DFT results

Compound	Space group	System	Functional	Remark	Magnetic moment [Bohr magnetons per atom]
Fe3V	No. 221	-	WC	doubtful	0.9
AsFe3Ni3Sb2	No. 174	-	optB88-vdW	not the ground state	0.8
GeMnSr	No. 129	uniaxial strain ε = -1% along [001]	AM05	-	0.7
Sr2CuPdCl8	Fmmm	-	PBEsol+SOC	not the ground state	0.1
PdNi2Ga	P4/mmm	+1.6% biaxial strain in the (110) plane	WC	-	0.2
AlCo4La	No. 65	-	optB88-vdW	-	0.7
SrVZnF6	P312	-	PBEsol+SOC	-	0.3
CeCoSi2	No. 63	-	MS1	-	0.3